{"compound": "Ti4InPb", "space_group": "Amm2", "system": "superlattice period 1 + 1", "method": "GGA-PBEsol", "remark": "doubtful: it relaxed to a cell whose proportions differ from the given one's by over 8%", "calculated band-gap energy [eV]": 0.00}
{"compound": "Sn2Bi2Te3Se3", "space_group": "Pm", "system": "superlattice period 1 + 1", "method": "MS-B86bl", "D(E) averaged from about 0.4 eV below to about 0.4 eV above EF [states/eV per atom]": 0.389}
{"compound": "HfAuIn", "space_group": "F-43m", "method": "SCAN", "calculated band-gap energy [eV]": 0.66}
{"compound": "GaAlSeS", "system": "sheet, two layers, turned 180°, Se over Se", "method": "PBEsol+D3(BJ)", "remark": "doubtful", "E_vac − E_CBM [eV]": 3.66}
{"compound": "PdRu", "space_group": "P-6m2", "system": "superlattice period 3 + 3", "method": "GGA-PBEsol", "D(E) averaged from about 0.4 eV below to about 0.4 eV above EF [states/eV per atom]": 1.086}
{"compound": "IrIn4", "space_group": "Fmmm", "method": "mBEEF", "ΔEf [eV per atom]": -0.12}
{"compound": "Cr2Co2SiGe", "space_group": "P-3m1", "system": "superlattice period 4 + 4", "method": "GGA-PBEsol", "V/N [A^3/atom]": 11.4}
{"compound": "Y2TaNbO8", "space_group": "I-4", "system": "superlattice period 1 + 1", "method": "HSE06+BSE", "binding energy Eb of the lowest-energy direct exciton [eV]": 1.047, "reflectance at 589 nm [%]": 13.81, "index of refraction n for 589 nm light": 2.183}